Computed values

formula; case; method; remark; quadrupole coupling C_Q of ¹¹⁵In [MHz]; field-gradient asymmetry η
reduced-density amorphous InGaZnO4 (ρ = 5.24 g cm⁻³); "In atom (neighbours O at 2.06, 2.07, 2.09 and 2.36 Å; H at 1.78 Å; nearest metal Zn at 2.97 Å; 1.78 Å from the defect) at an O vacancy holding two H (charge 0; as two H on metals; the missing O was bonded to 2 In and 2 Zn; nearest metals In at 1.9 Å, In at 2.2 Å, Zn at 2.3 Å, Zn at 2.3 Å and Ga at 3.4 Å)"; r²SCAN; "such values missed their lab check, which had only other elements; a learned potential made the glass"; -244; 0.33